Calculated properties

Calculations on the (1 1 0) ordered LiCl$_{0.5}$Br$_{0.5}$ surface (P4/mmm) (5.3 Å thick film) with PBE yield a specific surface energy of 0.07 J/m². With PET-OMat-S (machine-learned potential), we obtain for the (0 1 0) PtNiGe$_2$ surface (Pmc2$_1$) (6.0 Å thick film) a specific surface energy of 1.44 J/m². With MACE-MPA-0 (machine-learned potential), we obtain for the (10$\bar{1}$0) CsCaBr$_3$ surface (P6$_3$/mmc) (6.7 Å thick film) a specific surface energy of 0.07 J/m². With PET-OMAD-S (machine-learned potential), we obtain for the (1 0 0) RuCuAg surface (I4mm) (3.9 Å thick film) a specific surface energy of 1.75 J/m². Calculations on the (0 1 0) Cd$_3$S$_2$Se surface (Imm2) (18.8 Å thick film) with optB86b-vdW (remark: doubtful: it includes the strain energy of another functional's geometry) yield a specific surface energy of 0.53 J/m². Calculations on the (0 0 1) PdSn surface (Pnma) (12.6 Å thick film) with PET-OMat-S (machine-learned potential) yield a specific surface energy of 0.77 J/m². With PBEsol, we obtain for the (11$\bar{2}$0) AlVC$_2$ surface (R3m) (6.5 Å thick film) a specific surface energy of 2.15 J/m². With PBEsol, we obtain for the (0 1 0) HfSiO$_4$ surface (Cmmm) (9.8 Å thick film) a specific surface energy of 1.53 J/m².